We ran r²SCAN on Ni3Ga2S2 (space group R-3m) and found that its electric field gradient V_zz at Ni is 2.87 ×10²¹ V/m², its EFG asymmetry parameter η at the Ni site is 0.08, its Ni quadrupolar coupling constant C_Q (absolute value) is 11.2 MHz, its highest NQR transition frequency for Ni is 5.62 MHz, its electric field gradient V_zz at S is -2.24 ×10²¹ V/m² and its EFG asymmetry parameter η at the S site is 0.00.